Computed values

Calculations on the point defect Al_Hf in Au2Hf (space group I4/mmm) (1/9 substitution) with GGA-PBEsol yield a density of states within about 0.4 eV of the Fermi level of 0.366 states/eV per atom.
Calculations on B2MgO6Sr2 (100) (space group C2/m) (12.0 Å slab) with GGA-PBE yield a surface energy of 0.86 J/m².
With HSE06, we obtain for the (110) surface of zinc-blende ScN (space group F-43m) (8.6 Å film) a theoretical band gap of 2.29 eV. Experiment gives bulk ScN (Fm-3m) a band gap of 0.9 eV.
With LDA, we obtain for AlBaSi (11-20) (space group P-6m2) (10.7 Å slab) (remark: doubtful: it includes the strain energy of another functional's geometry) a surface energy of 1.02 J/m².
Calculations on the (100) surface of Nb2W3Mo2 (space group C2/m) (9.9 Å film) with r²SCAN yield a work function of 3.85 eV.
Calculations on the (11-20) surface of MnNiTe2 (space group R-3m) (3.8 Å film) with LDA (remark: doubtful) yield a density of states within about 0.2 eV of the Fermi level of 0.789 states/eV per atom, a spin polarisation near the Fermi level of 74.83 % and a largest spin moment on one atom of 4.261 μB.
With HSEsol, we obtain for the point defect Cr_Ge in ordered Sn0.5Ge0.5O2 (space group Cmmm) (1/4 substitution) (remark: doubtful) a theoretical widest gap near the Fermi level of 1.875 eV.
Calculations on Be10HfZr (space group P6/mmm) with LDA yield a density of states within about 0.4 eV of the Fermi level of 0.232 states/eV per atom and an energy of mixing from Be5Zr and Be5Hf in the P6/mmm structure of -0.129 meV/atom.